We ran transition-state theory on ωB97M-V//r²SCAN+rVV10 on bis(cyclopentadienyl)dimethylhafnium adsorbed on a full inhibitor layer of bis(dimethylamino)dimethylsilane (bound by SiMe2(NMe2)2 + H* → SiC4H12N* + C2H7N; 2.1 per nm²), less one molecule per cell, on a-SiO2 with a surface OH coverage of 4.1 per nm² (surface cell area 1.45 nm²) (remark: not checked against measurements; one patch of a glass that a learned potential made; the reference layer relaxed to a lower form; the slab has a lower form; with estimated vibrations) and found that its Arrhenius desorption activation energy of the intact molecule at 250 °C is 0.84 eV, its common logarithm of k_des in s⁻¹ for the molecularly adsorbed species leaving intact at 150 °C is 7.7, its common logarithm of k_des in s⁻¹ for the molecularly adsorbed species leaving intact at 250 °C is 9.7 and its common logarithm of k_des in s⁻¹ for the molecularly adsorbed species leaving intact at 350 °C is 11.0.